Computed values

Q: What does HSE06 give for Co2Ge3Hf3Mo (#38)?
A: The volume is 15.6 Å³ per atom.